DFT results

rev-vdW-DF2 gives S in place of one Si atom 4.4 Å below the Si-terminated tetragonal MoSi2(112) surface a height of S relative to the top atomic plane of the clean surface of -4.38 Å, an off-centre displacement of the sulfur atom of 0.05 Å, a shortest S–Mo distance of 2.48 Å, a shortest S–Si distance of 2.65 Å, a q_Bader(S) of -0.81 e and a maximum relaxation distance of any host atom of 0.22 Å.
rev-vdW-DF2 gives the S_Si defect in the terminating Si plane of the C54 TiSi2(111) surface (indices refer to a cell with a < b < c) (remark: the clean surface is partly reconstructed) a height of S relative to the top atomic plane of the clean surface of 0.19 Å, an off-centre displacement of the sulfur atom of 0.79 Å, a shortest S–Ti distance of 2.45 Å, a shortest S–Si distance of 2.67 Å, a q_Bader(S) of -0.97 e and a maximum relaxation distance of any host atom of 0.24 Å.
rev-vdW-DF2 predicts that the IrAl(110) slab with one S atom substituted at the Ir site 2.3 Å below its Al/Ir-terminated surface (S shifts off the site during geometry optimization) (remark: metastable, as the impurity lies over 1 eV lower away from the site) has a height of S relative to the top atomic plane of the clean surface of -1.52 Å, an off-centre displacement of the sulfur atom of 1.00 Å, a shortest S–Al distance of 2.39 Å, a shortest S–Ir distance of 2.48 Å, a q_Bader(S) of -0.99 e and a maximum relaxation distance of any host atom of 0.61 Å.